compound, system, functional, remark, initial-state O 1s binding energy relative to the average for oxygen in the defect-free film [eV], initial-state O 1s core-level binding energy shift relative to the same atom in the defect-free structure [eV]
amorphous InGaZnO4, "O atom (bonded to 1 In and 2 Ga; 3.06 Å from the defect) at an O vacancy (charge +2; the missing O was bonded to 3 In and 1 Zn; nearest metals In at 2.1 Å, Zn at 2.2 Å, In at 2.4 Å, In at 2.9 Å and Ga at 3.0 Å)", r²SCAN, "not checked against measurements; a learned potential made the glass; without the cell's charged background, about 0.2 eV higher per unit of positive charge; with the core hole its sign may differ", -0.12, -0.24